Computed values

Task: estimate the PBEsol ΔSCF on r2SCAN+rVV10 geometries result for a Si atom (in C4H12N2Si; bonded to H and 2 N, and to O of the surface) of the adsorbed product of the step O-SiH(NMe2)2* + H → O-SiH(NMe2)(NMeCH2)* + H2 (earlier: SiH(NMe2)3 binds at O-H and loses NMe2 as HNMe2) on low-cristobalite SiO2 (101) facet terminated by single silanols at 4.9/nm² (adsorbate coverage of 0.61 per nm²) (remark: not checked against measurements; the product may have lower forms).
Answer: core-level Si 2p3/2 binding-energy shift (relative to Si bonded to H and 3 N in gaseous SiH(NMe2)3) 1.00 eV

Task: estimate the PBEsol ΔSCF on r2SCAN+rVV10 geometries result for a Si atom (bonded to H and 3 N) of intact adsorbed SiH(NMe2)3 on Si-terminated bare CoSi2(111) surface (outermost trilayer Si-Co-Si) (adsorbate coverage of 0.91 per nm²) (remark: not checked against measurements; at best metastable, as a reacted form is lower; the hole is probably overscreened in this small cell).
Answer: core-level Si 2p3/2 binding-energy shift (relative to Si bonded to H and 3 N in gaseous SiH(NMe2)3, after adding the adsorbate-free surface's work function) 1.38 eV

Q: What does r2SCAN ΔSCF on r2SCAN+rVV10 geometries give for a Si atom (in C4H11NSi; bonded to 2 C and N, and to N of the surface) of reacted SiMe3(NMe2) (split into C4H11NSi (on N and Si), H (on N) and CH3 (on Si)) on pristine β-Si3N4(0001) (adsorbate coverage of 0.67 per nm²) (remark: not checked against measurements; the surface is metastable, as it has a lower form; other products may be lower)?
A: The Si 2p3/2 core-level shift relative to Si bonded to N and 3 C in gas-phase SiMe3(NMe2) is 1.93 eV, the initial-state part of the Si 2p3/2 shift (relative to Si bonded to N and 3 C in gaseous SiMe3(NMe2)) is 3.34 eV and the final-state (screening) part of the Si 2p3/2 shift (relative to Si bonded to N and 3 C in gaseous SiMe3(NMe2)) is -1.41 eV.

Q: What does RPBE ΔSCF on r2SCAN+rVV10 geometries give for a Si atom (in SiH; bonded to H, and to 4 Mo of the surface) of reacted SiHCl3 (split into SiH (on Mo) and 3 × Cl (on Mo)) on clean Mo(110) (adsorbate coverage of 0.89 per nm²) (remark: not checked against measurements; other products may be lower)?
A: The Si 2p3/2 XPS chemical shift with respect to Si bound to H and 3 Cl in gas-phase SiHCl3, aligned to the vacuum level by adding the adsorbate-free surface's work function is -6.09 eV.

Q: What does PBEsol ΔSCF on r2SCAN+rVV10 geometries give for a Si atom (bonded to O and 3 C) of intact adsorbed SiMe3(OMe) on clean NiSi(010) (Pnma setting, b the shortest axis) (adsorbate coverage of 0.89 per nm²) (remark: not checked against measurements; the thin slab distorts; the surface is metastable, as it has a lower form; the hole is probably overscreened in this small cell)?
A: The core-level Si 2p3/2 binding-energy shift (relative to Si bonded to O and 3 C in gaseous SiMe3(OMe), after adding the adsorbate-free surface's work function) is 0.45 eV.

Q: What does HSE06 ΔSCF on r2SCAN+rVV10 geometries give for a Si atom (bonded to 3 C and Cl) of intact adsorbed SiMe3Cl on bare monoclinic-phase HfO2 (-111) substrate (adsorbate coverage of 0.76 per nm²) (remark: not checked against measurements; at best metastable, as a reacted form is lower)?
A: The ΔBE(Si 2p3/2) vs. Si bonded to 3 C and 1 Cl in Me3SiCl(g) is -0.04 eV.

Task: estimate the HSE06 ΔSCF on r2SCAN+rVV10 geometries result for a Si atom (in C3H9Si; bonded to 3 C, and to O of the surface) of the adsorbed product of the step O-H* + SiMe3(NMe2) → O-SiMe3* + HNMe2 on dimerized (100) face of Si0.5Ge0.5, each dimer carrying OH on its silicon atom and H on its germanium atom, with the OH groups zigzagging from side to side along the row (adsorbate coverage of 0.82 per nm²) (remark: not checked against measurements; one random arrangement of the alloy; the product may have lower forms).
Answer: Si 2p3/2 core-level shift relative to Si bonded to N and 3 C in gas-phase SiMe3(NMe2) -0.35 eV

Task: estimate the PBEsol ΔSCF on r2SCAN+rVV10 geometries result for a Si atom (in C3H9OSi; bonded to O and 3 C) of reacted SiMe3(OMe) (split into C3H9OSi (on Al and Ru) and CH3 (on Al and Ru)) on clean (110) surface of RuAl (adsorbate coverage of 1.00 per nm²) (remark: not checked against measurements; other products may be lower).
Answer: core-level Si 2p3/2 binding-energy shift (relative to Si bonded to O and 3 C in gaseous SiMe3(OMe), after adding the adsorbate-free surface's work function) -0.54 eV

Task: estimate the r2SCAN ΔSCF on r2SCAN+rVV10 geometries result for a Si atom (in SiH3; bonded to 3 H, and to O of the surface; one of 2 alike) of reacted Si2H6 (split into H3OSi (with O from the slab, with no bond to the surface) and SiH3 (on O)) on bare a-InGaZnO4 surface (adsorbate coverage of 0.86 per nm²) (remark: not checked against measurements; one small patch, and a learned potential made the glass; other products may be lower).
Answer: ΔBE(Si 2p3/2) vs. Si bonded to 3 H and Si in Si2H6(g) 0.45 eV, initial-state contribution to the Si 2p3/2 core-level shift relative to Si bonded to 3 H and Si in gas-phase Si2H6 1.01 eV and ΔBE_final-state(Si 2p3/2) vs. Si bonded to 3 H and Si in Si2H6(g) -0.56 eV

Task: estimate the r2SCAN ΔSCF on r2SCAN+rVV10 geometries result for a Si atom (in C3H9Si; bonded to 3 C, and to O of the surface) of the adsorbed product of the step O-H* + SiMe3(NMe2) → O-SiMe3* + HNMe2 on (3OH + H2O)/GaN(0001) with one adsorbate on each top-layer Ga (adsorbate coverage of 0.95 per nm²) (remark: not checked against measurements; the slab has an unscreened polarization field; the surface is metastable, as it has a lower form; the product may have lower forms).
Answer: Si 2p3/2 core-level shift relative to Si bonded to N and 3 C in gas-phase SiMe3(NMe2) -0.57 eV, initial-state part of the Si 2p3/2 shift (relative to Si bonded to N and 3 C in gaseous SiMe3(NMe2)) 0.40 eV and final-state (screening) part of the Si 2p3/2 shift (relative to Si bonded to N and 3 C in gaseous SiMe3(NMe2)) -0.97 eV

Task: estimate the RPBE ΔSCF on r2SCAN+rVV10 geometries result for a Si atom (in ClSi; bonded to Cl, and to O and 2 Ir of the surface) of reacted SiH3Cl (split into ClSi (on Ir and O), 2 × H (on Ir) and OH (with O from the slab, with no bond to the surface)) on (111) surface of iridium with 25% of its fcc hollows occupied by oxygen in a 2×2 superstructure (adsorbate coverage of 0.98 per nm²) (remark: not checked against measurements; other products may be lower).
Answer: Si 2p3/2 binding energy shift relative to Si bonded to 3 H and Cl in gas-phase SiH3Cl, with the work function of the adsorbate-free surface added -1.56 eV

Task: estimate the r2SCAN ΔSCF on r2SCAN+rVV10 geometries result for a Si atom (bonded to O and 3 C) of intact adsorbed SiMe3(OEt) on clean Ru(0001) (adsorbate coverage of 0.99 per nm²) (remark: not checked against measurements; at best metastable, as a reacted form is lower; the hole is probably overscreened in this small cell).
Answer: core-level Si 2p3/2 binding-energy shift (relative to Si bonded to O and 3 C in gaseous SiMe3(OEt), after adding the adsorbate-free surface's work function) 0.16 eV and final-state (screening) part of the Si 2p3/2 shift (relative to Si bonded to O and 3 C in gaseous SiMe3(OEt), after adding the adsorbate-free surface's work function) -1.77 eV

Q: What does PBEsol ΔSCF on r2SCAN+rVV10 geometries give for a Si atom (in C3H9Si; bonded to 3 C, and to O of the surface) of the adsorbed product of the step O-H* + SiMe3(NMe2) → O-SiMe3* + HNMe2 on TiN(111) with a mixed O/OH termination (O:OH = 2:1) filling all sites of the next N layer (adsorbate coverage of 1.08 per nm²) (remark: not checked against measurements; an idealized termination; the product may have lower forms; the hole is probably overscreened in this small cell)?
A: The core-level Si 2p3/2 binding-energy shift (relative to Si bonded to N and 3 C in gaseous SiMe3(NMe2), after adding the adsorbate-free surface's work function) is -1.19 eV.

Task: estimate the HSE06 ΔSCF on r2SCAN+rVV10 geometries result for a Si atom (in I2Si; bonded to 2 I, and to Si of the surface) of reacted SiI4 (split into I2Si (on Si) and 2 × I (on Si)) on bare Si(100), with buckled dimers (p(2×2)) (coverage 0.85 per nm²) (remark: not checked against measurements; other products may be lower).
Answer: Si 2p3/2 core-level shift with respect to Si bound to 4 I atoms in gaseous SiI4 -3.00 eV

Q: What does r2SCAN ΔSCF on r2SCAN+rVV10 geometries give for a Si atom (bonded to 3 Cl and Si, and to O of the surface) of intact adsorbed Si2Cl6 on bare MgO(100) (coverage 0.71 per nm²) (remark: not checked against measurements; a bond of the surface opens)?
A: The ΔBE(Si 2p3/2) vs. Si bonded to 3 Cl and Si in Si2Cl6(g) is -2.03 eV, the initial-state contribution to the Si 2p3/2 core-level shift relative to Si bonded to 3 Cl and Si in gas-phase Si2Cl6 is -1.03 eV and the ΔBE_final-state(Si 2p3/2) vs. Si bonded to 3 Cl and Si in Si2Cl6(g) is -1.00 eV.

Task: estimate the r2SCAN ΔSCF on r2SCAN+rVV10 geometries result for a Si atom (in H2ISi; bonded to 2 H and I, and to O of the surface) of reacted SiH2I2 (split into H2ISi (on O and Zr) and I (on Zr)) on bare monoclinic-phase ZrO2 (-111) substrate (adsorbate coverage of 0.75 per nm²) (remark: not checked against measurements; other products may be lower).
Answer: Si 2p3/2 CLS (reference: Si bonded to 2 H and 2 I in SiH2I2 gas) -1.15 eV, initial-state term of the Si 2p3/2 BE shift against Si with bonds to 2 H and 2 I in SiH2I2 vapour -0.36 eV and electronic relaxation component of the Si 2p3/2 core-electron binding energy (CEBE) shift from Si coordinated by 2 H and 2 I in gas-phase SiH2I2 -0.79 eV

Q: What does r2SCAN ΔSCF on r2SCAN+rVV10 geometries give for a Si atom (in SiH2; bonded to 2 H, and to 2 Si and Ti of the surface) of reacted SiH2Cl2 (split into SiH2 (on Si and Ti) and 2 × Cl (on Ti)) on bare C54-TiSi2(001) (coverage 0.64 per nm²) (remark: not checked against measurements; the thin slab distorts; the surface is metastable, as it has a lower form; other products may be lower)?
A: The EB(Si 2p3/2) + Φ(adsorbate-free surface) − EB(Si 2p3/2, Si bonded to 2 H and 2 Cl in SiH2Cl2 gas) is -5.69 eV, the initial-state contribution to the Si 2p3/2 core-level shift relative to Si bonded to 2 H and 2 Cl in gas-phase SiH2Cl2, after adding the work function of the adsorbate-free surface is -2.10 eV and the final-state (screening) part of the Si 2p3/2 shift (relative to Si bonded to 2 H and 2 Cl in gaseous SiH2Cl2, after adding the adsorbate-free surface's work function) is -3.59 eV.

Q: What does r2SCAN ΔSCF on r2SCAN+rVV10 geometries give for a Si atom (in H3NSi3; bonded to H and N, and to 3 Rh of the surface; one of 3 alike) of reacted trisilylamine (split into H3NSi3 (on Rh) and 6 × H (on Rh)) on clean Rh(111) (adsorbate coverage of 1.01 per nm²) (remark: not checked against measurements; other products may be lower)?
A: The Si 2p3/2 binding energy shift relative to Si bonded to 3 H and N in gas-phase SiH3(NSi2H6), with the work function of the adsorbate-free surface added is -2.39 eV, the initial-state part of the Si 2p3/2 shift (relative to Si bonded to 3 H and N in gaseous SiH3(NSi2H6), after adding the adsorbate-free surface's work function) is 1.03 eV and the final-state (screening) part of the Si 2p3/2 shift (relative to Si bonded to 3 H and N in gaseous SiH3(NSi2H6), after adding the adsorbate-free surface's work function) is -3.42 eV.

Task: estimate the PBEsol ΔSCF on r2SCAN+rVV10 geometries result for a Si atom (in C6H17N3Si; bonded to 3 N, and to 2 W of the surface) of reacted SiH(NMe2)3 (split into C6H18N3Si (on W) and H (on W)) on clean W(110) (adsorbate coverage of 0.88 per nm²) (remark: not checked against measurements; other products may be lower).
Answer: core-level Si 2p3/2 binding-energy shift (relative to Si bonded to H and 3 N in gaseous SiH(NMe2)3, after adding the adsorbate-free surface's work function) -0.03 eV

Task: estimate the r2SCAN ΔSCF on r2SCAN+rVV10 geometries result for a Si atom (in Cl3Si; bonded to 3 Cl, and to Al of the surface) of reacted SiCl4 (split into Cl3Si (on Al) and Cl (on Al)) on clean Al(111) (adsorbate coverage of 0.91 per nm²) (remark: not checked against measurements; other products may be lower).
Answer: Si 2p3/2 BE shift from Si with 4 bonded Cl neighbors in SiCl4 vapor (WF of the adsorbate-free surface added) -4.44 eV, silicon 2p3/2 chemical shift (initial-state part, relative to silicon bonded to 4 Cl in SiCl4 vapour, after adding the work function of the surface without adsorbates) -1.72 eV and screening contribution ΔE_scr to the Si 2p3/2 XPS shift from Si with 4 Cl nearest neighbours in SiCl4 vapour, after adding the surface's pre-adsorption work function -2.72 eV

Task: estimate the r2SCAN ΔSCF on r2SCAN+rVV10 geometries result for a Si atom (bonded to 3 C and Cl) of intact adsorbed SiMe3Cl on amorphous Al2O3 surface with F at an areal density of 7.2 atoms/nm² (adsorbate coverage of 0.90 per nm²) (remark: not checked against measurements; one small patch, and a learned potential made the glass; the surface is metastable, as it has a lower form).
Answer: ΔBE(Si 2p3/2) vs. Si bonded to 3 C and 1 Cl in Me3SiCl(g) 0.73 eV, initial-state part of the Si 2p3/2 shift (relative to Si bonded to 3 C and Cl in gaseous SiMe3Cl) 1.44 eV and final-state (screening) part of the Si 2p3/2 shift (relative to Si bonded to 3 C and Cl in gaseous SiMe3Cl) -0.71 eV

Task: estimate the r2SCAN ΔSCF on r2SCAN+rVV10 geometries result for a Si atom (bonded to N and 3 C) of intact adsorbed SiMe3(NMe2) on distorted cubic TaN(100) without adsorbates (adsorbate coverage of 0.65 per nm²) (remark: not checked against measurements; the thin slab distorts; the surface is metastable, as it has a lower form; the slab is probably too thin, so it may be 0.4 eV off; at best metastable, as a reacted form is lower; the hole is probably overscreened in this small cell).
Answer: core-level Si 2p3/2 binding-energy shift (relative to Si bonded to N and 3 C in gaseous SiMe3(NMe2), after adding the adsorbate-free surface's work function) -0.06 eV and final-state (screening) part of the Si 2p3/2 shift (relative to Si bonded to N and 3 C in gaseous SiMe3(NMe2), after adding the adsorbate-free surface's work function) -1.83 eV

Q: What does PBEsol ΔSCF on r2SCAN+rVV10 geometries give for a Si atom (bonded to 4 O, and to Ni of the surface) of intact adsorbed Si(OEt)4 on clean (110) surface of NiAl (adsorbate coverage of 1.08 per nm²) (remark: not checked against measurements; partly dissociated, with a bond stretched by over 18%)?
A: The core-level Si 2p3/2 binding-energy shift (relative to Si bonded to 4 O in gaseous Si(OEt)4, after adding the adsorbate-free surface's work function) is -0.91 eV.

Q: What does HSE06 ΔSCF on r2SCAN+rVV10 geometries give for a Si atom (in C3H9Si; bonded to 3 C, and to Ge of the surface) of the adsorbed product of the step SiMe3(NMe2) → SiMe3* + NMe2* on clean Ge(100)-p(2×2) with buckled dimers (adsorbate coverage of 0.78 per nm²) (remark: not checked against measurements; the product may have lower forms)?
A: The Si 2p3/2 core-level shift relative to Si bonded to N and 3 C in gas-phase SiMe3(NMe2) is -1.16 eV.